Simulation summary

1. SnGeTe3, sheet: HSE work function 5.1 eV